Computed values

[r²SCAN] a-InGaZnO4 (cooling rate 3 K/ps), O atom (bonded to 1 In and 3 Ga; 3.68 Å from the defect) at an O vacancy holding two H (charge +2; as one H on metal and a hydroxyl; the missing O was bonded to 3 In and 1 Zn; nearest metals In at 2.1 Å, In at 2.1 Å, In at 2.6 Å, Zn at 2.7 Å and Ga at 3.2 Å) (remark: not checked against measurements; a learned potential made the glass; without the cell's charged background, about 0.2 eV higher per unit of positive charge; with the core hole its sign may differ): O 1s binding energy shift without final-state effects, relative to the O average in the defect-free film = -0.13 eV, initial-state O 1s core-level shift (CLS) from the same atom's binding energy in the pristine structure = 0.11 eV